- Sc3NiSi2 (space group Pnma): r2SCAN ΔE for the lowest-energy site swap of two unlike atoms 1.35 eV
- Zr6FeBi2 (space group P-62m): LDA net magnetic moment μ 0.00 Bohr magnetons per atom
- Cu4Al7SbO16 (space group P2/m): r2SCAN+U (remark: the magnetic order is undecided) net magnetic moment μ 0.07 Bohr magnetons per atom
- LaCoSi3 (space group I4mm): r2SCAN+rVV10 modulus of rigidity 78 GPa, Young's modulus 193 GPa
- Ruddlesden-Popper Ba3Zr2S7(100) (space group I4/mmm): r2SCAN surface energy per unit area 0.52 J/m2
- hcp Y (space group P63/mmc), (0001) surface: r2SCAN adsorption energy of intact N2 (r²SCAN) -3.81 eV
- KLiTe (space group P4/nmm): TDDFT on the F centre (PBE0, in an embedded cluster) band-averaged optical absorption energy of the F centre calculated with TD-DFT 2.13 eV, photon energy hν of the lowest F-centre band component (TDDFT) 1.99 eV, F-centre absorption band splitting by time-dependent density functional theory 0.21 eV
- CaLa2Te4 (space group I-42d): G0W0 with spin-orbit coupling computed bandgap 1.97 eV
- ordered ZnTe0.8Se0.2 (space group P3m1): r2SCAN calculated density 5.55 g/cc, signed distance to the hull of all other phases (positive above) 23 meV/atom, cohesive energy (E_coh) 2.50 eV/atom
- Sc4Ni3Ir (space group Im-3m): r2SCAN modulus of rigidity 51 GPa, Young's modulus 135 GPa
- ordered SrTe0.5S0.5 (space group R-3m): HSE06 computed min. direct gap 3.10 eV
- SrAg2GeS4 (space group I222): HSE06 computed bandgap 1.39 eV [experiment: SrAg2GeS4 (tetragonal): band gap 1.73 eV]
- BaPd3Ag2 (space group Cmmm): r2SCAN calculated density 9.11 g/cc, signed distance to the hull of all other phases (positive above) 8 meV/atom, cohesive energy (E_coh) 3.71 eV/atom, DOS at E_F 0.24 per eV per atom
- LiBa4CuO4(CO3)2 (space group I-42m): r2SCAN enthalpy of formation -2.32 eV/atom
- Sr15PbCo8Nb8O48 (space group F-43m): r2SCAN+U bulk modulus 188 GPa
- SbB3O6 (space group C2), (111) surface: r2SCAN surface energy per unit area 0.62 J/m2
- La23RhAl72 (space group P-6m2): PBEsol calculated density 4.25 g/cc, signed distance to the hull of all other phases (positive above) 46 meV/atom, DOS at E_F 0.42 per eV per atom
- CaPd6Bi(110) (space group P4/mmm): r2SCAN vacuum work function 4.02 eV
- Ti3Se4(11-20) (space group P63/m), slab: large: r2SCAN r2SCAN E_ad(OH) -1.83 eV
- Cd2ZnS3 (space group Imm2), Zn-site Ag (AgZn): the study of a defect (r2SCAN, against HSE06's band edges, with one trapped carrier's self-interaction removed) ΔH_f of the defect at E_F = E_VBM + E_g/2 in its most favorable growth limit 0.56 eV
- KIn7Nb8F48 (space group R-3): r2SCAN enthalpy of formation -3.06 eV/atom
- HoPtGe (space group Pnma): r2SCAN calculated density 12.55 g/cc, signed distance to the hull of all other phases (positive above) 5 meV/atom, DOS at E_F 0.38 per eV per atom
- Cu2SiTe2S (space group Cmc21): HSE06 computed min. direct gap 1.12 eV, bandgap calculated with spin–orbit coupling (SOC) 0.94 eV
- LiSc2O3 (space group C2/m): r2SCAN calculated density 3.89 g/cc, signed distance to the hull of all other phases (positive above) 56 meV/atom, cohesive energy (E_coh) 6.21 eV/atom, DOS at E_F 0.33 per eV per atom
- K2CuSb (space group Cmcm): r2SCAN volume 32.5 Å3/atom
- Sr3O(CO4) (space group I4/mcm): r2SCAN volume 12.9 Å3/atom
- NdAlO3 (space group R-3c): HSE06 (remark: 4f levels left out) computed bandgap 5.75 eV
- Zr7GaC8 (space group Fm-3m), spin-paired calculation: r2SCAN computed bandgap 0.00 eV
- La4Ni3O10 (La4310) (space group I4/mmm): r2SCAN (remark: the magnetic order is undecided) net magnetic moment μ 0.05 Bohr magnetons per atom
- FeNi12Si3 (space group P4/mmm): r2SCAN bulk modulus 232 GPa
- RbYBr4 (space group C2/c): r2SCAN+rVV10 computed bandgap 4.41 eV
- Mg2Ag5Sn (space group Pbam), interstitial C (C_i): r2SCAN C–host binding energy for a single guest atom -2.93 eV, V(host + one C atom) − V(host) 9.7 Å3, net spin moment change of the simulation cell after inserting one carbon atom 0.00 μB